Simulation summary

Mg2Rh (space group I4/mmm) by r2SCAN meta-GGA -> phonon contribution to the resistivity at room temperature along the best-conducting axis 4.96 μΩ-cm, resistivity anisotropy ρ_max/ρ_min 1.40, r2SCAN electron-phonon resistivity at 77 K in the Ziman approximation 0.94 μΩ-cm, temperature coefficient of resistivity (TCR) due to electron-phonon scattering at room temperature, calculated with r2SCAN 0.371 % per K, τ_Drude (300 K, r2SCAN) 25.8 fs, Drude plasma frequency calculated with r2SCAN 5.56 eV
tetragonal Os₂AgAu₂Al₃ (space group #123) by GGA-PBEsol -> phonon contribution to the resistivity at room temperature along the best-conducting axis 9.74 μΩ-cm, resistivity anisotropy ρ_max/ρ_min 2.29, Ziman resistivity ρ_e-ph at T = 77 K 2.09 μΩ-cm, temperature coefficient of resistivity (TCR) due to electron-phonon scattering at room temperature 0.36 % per K, electron momentum relaxation time at room temperature (Drude model) 12.8 fs, Drude plasma frequency ω_p from PBEsol 5.66 eV
ScIrGe (space group Pnma) by GGA-PBEsol -> phonon contribution to the resistivity at room temperature along the best-conducting axis 65.26 μΩ-cm, resistivity anisotropy ρ_max/ρ_min 2.08, Ziman resistivity ρ_e-ph at T = 77 K 14.02 μΩ-cm, temperature coefficient of resistivity (TCR) due to electron-phonon scattering at room temperature 0.363 % per K, electron momentum relaxation time at room temperature (Drude model) 15.7 fs, Drude plasma frequency ω_p from PBEsol 1.90 eV
CsCl-type rhodium aluminide by GGA-PBEsol -> phonon contribution to the resistivity at room temperature along the best-conducting axis 4.41 μΩ-cm, resistivity anisotropy ρ_max/ρ_min 1.00, resistivity of a square wire of width 8 nm at room temperature 35.2 μΩ-cm
hexagonal zirconium monophosphide by GGA-PBEsol -> phonon contribution to the resistivity at room temperature along the best-conducting axis 21.80 μΩ-cm, resistivity anisotropy ρ_max/ρ_min 1.55, Ziman resistivity ρ_e-ph at T = 77 K 2.73 μΩ-cm, temperature coefficient of resistivity (TCR) due to electron-phonon scattering at room temperature 0.39 % per K, electron momentum relaxation time at room temperature (Drude model) 20.4 fs, Drude plasma frequency ω_p from PBEsol 3.12 eV
cubic Pd₄Cu₃In (space group #229) by GGA-PBEsol -> phonon contribution to the resistivity at room temperature along the best-conducting axis 4.40 μΩ-cm, resistivity anisotropy ρ_max/ρ_min 1.00, Ziman resistivity ρ_e-ph at T = 77 K 0.84 μΩ-cm, temperature coefficient of resistivity (TCR) due to electron-phonon scattering at room temperature 0.35 % per K, electron momentum relaxation time at room temperature (Drude model) 54.2 fs, Drude plasma frequency ω_p from PBEsol 4.53 eV
hexagonal molybdenum phosphide by GGA-PBEsol -> phonon contribution to the resistivity at room temperature along the best-conducting axis 8.30 μΩ-cm, resistivity anisotropy ρ_max/ρ_min 1.39, resistivity of a square wire of width 8 nm at room temperature 16.4 μΩ-cm
tetragonal sodium zinc antimonide (space group #129) by GGA-PBEsol -> phonon contribution to the resistivity at room temperature along the best-conducting axis 235.14 μΩ-cm, resistivity anisotropy ρ_max/ρ_min 12.21
NaC3 (space group P-3m1) by GGA-PBEsol -> phonon contribution to the resistivity at room temperature along the best-conducting axis 7.89 μΩ-cm, resistivity anisotropy ρ_max/ρ_min 56.83, resistivity of a square wire of width 8 nm at room temperature 15.0 μΩ-cm
rock-salt ScSe (space group Fm-3m) by GGA-PBEsol -> phonon contribution to the resistivity at room temperature along the best-conducting axis 42.89 μΩ-cm, resistivity anisotropy ρ_max/ρ_min 1.00, Ziman resistivity ρ_e-ph at T = 77 K 8.44 μΩ-cm, temperature coefficient of resistivity (TCR) due to electron-phonon scattering at room temperature 0.348 % per K, electron momentum relaxation time at room temperature (Drude model) 3.1 fs, Drude plasma frequency ω_p from PBEsol 6.11 eV
tetragonal YThS₂ (space group #123) by GGA-PBEsol -> phonon contribution to the resistivity at room temperature along the best-conducting axis 12.19 μΩ-cm, resistivity anisotropy ρ_max/ρ_min 1.14, resistivity of a square wire of width 8 nm at room temperature 23.6 μΩ-cm
hexagonal ScNbB₄ (space group #191) by GGA-PBEsol -> phonon contribution to the resistivity at room temperature along the best-conducting axis 6.74 μΩ-cm, resistivity anisotropy ρ_max/ρ_min 1.87, Ziman resistivity ρ_e-ph at T = 77 K 0.33 μΩ-cm, temperature coefficient of resistivity (TCR) due to electron-phonon scattering at room temperature 0.533 % per K, electron momentum relaxation time at room temperature (Drude model) 32.9 fs, Drude plasma frequency ω_p from PBEsol 4.32 eV